Simulation summary

crystal  space group  case  functional  ⟨d(S–O)⟩ over 2 O neighbors of the defect S [angstrom]
monoclinic HfO2  P2_1/c  Mg–S complex (MgHf–SO), charge +4, at a 3-fold site of O, C1 symmetry  RPBE at r²SCAN's lattice  1.538